DFT results

Formula & Space group & System & Functional & Strain energy [meV per atom] & Average in-plane normal stress (+ tensile, − compressive) [GPa] \\
\hline
rhombohedral ZrGeSi$_4$N$_8$ & R3m & +1% (11$\bar{2}$0) biaxial strain & DFT-PBE & 2.683 & 4.465 \\
orthorhombic Fe$_2$PtNi & Pmmm & +3% (010) biaxial strain & EAM (force field) & 0.778 & -0.913 \\